At the collision theory for hard spheres 5 Å across level, the gas-phase oxidative addition Ir(C2H4)(acac) + H2 → IrH2(C2H4)(acac) (acac: acetylacetonate) (remark: not checked against measurements; no saddle was found, and the real rate may be far lower; may be far slower at low pressure) shows a log10 of an upper bound on the rate constant in cm³ molecule⁻¹ s⁻¹ (100 °C, high-pressure limit) of -8.8, a log10 of an upper bound on the rate constant in cm³ molecule⁻¹ s⁻¹ (200 °C, high-pressure limit) of -8.8, a log10 of an upper bound on the rate constant in cm³ molecule⁻¹ s⁻¹ (300 °C, high-pressure limit) of -8.7 and a log10 of an upper bound on the rate constant in cm³ molecule⁻¹ s⁻¹ (400 °C, high-pressure limit) of -8.7. At the collision-limit rate theory on PW6B95-D3(BJ)//ωB97X-D3(BJ) level, the gas-phase ligand exchange Al(CH3CH(CH3)O)(CH3)2 + Zn(C2H5)2 → Al(CH3CH(CH3)O)(C2H5)(CH3) + Zn(C2H5)(CH3) (remark: not checked against measurements; no saddle was found, and the real rate may be far lower) shows a log10 of an upper bound on the rate constant in cm³ molecule⁻¹ s⁻¹ (100 °C, high-pressure limit) of -9.8, a log10 of an upper bound on the rate constant in cm³ molecule⁻¹ s⁻¹ (200 °C, high-pressure limit) of -9.7, a log10 of an upper bound on the rate constant in cm³ molecule⁻¹ s⁻¹ (300 °C, high-pressure limit) of -9.7 and a log10 of an upper bound on the rate constant in cm³ molecule⁻¹ s⁻¹ (400 °C, high-pressure limit) of -9.7. According to collision-limit rate theory on PW6B95-D3(BJ)//ωB97X-D3(BJ), the gas-phase ligand exchange MoO2Br2 + AlCl3 → MoO2BrCl + AlBrCl2 (remark: not checked against measurements; no saddle was found, and the real rate may be far lower) has a log10 of an upper bound on the rate constant in cm³ molecule⁻¹ s⁻¹ (100 °C, high-pressure limit) of -10.0, a log10 of an upper bound on the rate constant in cm³ molecule⁻¹ s⁻¹ (200 °C, high-pressure limit) of -9.9, a log10 of an upper bound on the rate constant in cm³ molecule⁻¹ s⁻¹ (300 °C, high-pressure limit) of -9.8 and a log10 of an upper bound on the rate constant in cm³ molecule⁻¹ s⁻¹ (400 °C, high-pressure limit) of -9.7. At the collision-limit rate theory on PW6B95-D3(BJ)//ωB97X-D3(BJ) level, the gas-phase ligand exchange ScCp2Cl + BH3 → ScHCp2 + BH2Cl (remark: not checked against measurements; no saddle was found, and the real rate may be far lower) shows a log10 of an upper bound on the rate constant in cm³ molecule⁻¹ s⁻¹ (100 °C, high-pressure limit) of -25.2, a log10 of an upper bound on the rate constant in cm³ molecule⁻¹ s⁻¹ (200 °C, high-pressure limit) of -21.7, a log10 of an upper bound on the rate constant in cm³ molecule⁻¹ s⁻¹ (300 °C, high-pressure limit) of -19.4 and a log10 of an upper bound on the rate constant in cm³ molecule⁻¹ s⁻¹ (400 °C, high-pressure limit) of -17.7.